I-covered Si(100) at 6.8 I atoms/nm², starting from the clean p(2×2) buckled-dimer surface, lateral cell area of 1.18 nm²
functional: r2SCAN+rVV10
remark: from a provisional projection
mean I-Si ICOHP (added I bonded to 1 Si): -5.49 eV
mean I-Si bond order ICOBI (added I bonded to 1 Si): 0.96